At the r²SCAN level, AsPSnZn in Cc shows a crystal density of 5.038 g/cm^3, a mean nearest-neighbor separation of 2.437 Å, a lattice constant a of 8.141 Å, a cell parameter along the b axis of 8.143 Å, a cell parameter along the c axis of 7.059 Å and a lattice parameter β (conventional cell) of 125.2 degrees.